Simulation summary

low quartz (silica), complex formed by a hafnium substitutional on silicon and a hafnium substitutional on silicon (Hf_{Si}–Hf_{Si}) by HSE06 => binding energy E_b (positive = bound) for Hf_{Si}[0] + Hf_{Si}[0] + h⁺ → (Hf_{Si}-Hf_{Si})[1+] 0.31 eV, binding energy E_b (positive = bound) for Hf_{Si}[0] + Hf_{Si}[0] → (Hf_{Si}-Hf_{Si})[0] -0.27 eV, binding energy E_b (positive = bound) for Hf_{Si}[1−] + Hf_{Si}[0] → (Hf_{Si}-Hf_{Si})[1−] 0.39 eV
Mn12 Tm1 (space group I-4m2, #119), isolated Cr impurity by r²SCAN (remark: it replaces Mn; with a chemical potential of 0.0 eV for the replaced atom) => solution enthalpy referenced to the pure solute element 0.09 eV
silver copper sulfide (space group Pnma, #62), fluorine substitutional on sulfur (F_{S}) by r2SCAN with HSE06 band edges => (1+/1−) charge transition level above the VBM 0.65 eV, (1+/1−) charge transition level below the CBM 0.57 eV
lithium hafnate (space group C2/c, #15), hydrogen interstitial (H_{i}) by DD-RSH-CAM => (1+/1−) charge transition level above the VBM 5.63 eV, (1+/1−) charge transition level below the CBM 2.04 eV